DFT results

r2SCAN meta-GGA run on SrCO3 (R3m) finished: ΔEf = -2.45 eV/atom; vs lab value: SrCO3 (Pnma): formation enthalpy -1220.1 kJ/mol (298 K)
GAM run on ordered In0.25Ga0.75P0.5As0.5 (Cm) finished: ΔEf = -0.26 eV/atom
TPSS run on RuPdInGa (Pmmm) finished: ΔEf = -0.35 eV/atom
PET-MAD-S 1.6 (machine-learned potential) run on ordered YTe0.5S0.5 (P6_3/mmc) finished: ΔEf = -1.96 eV/atom